Compound & Theory & Remark & Δ$_r$E for separately adsorbed species [eV] \\
\hline
*CCHCH$_2$CHC → *CCHCHCHC + *H over Pt(111) & optB88-vdW//rev-vdW-DF2 & not checked against measurements & 0.08 \\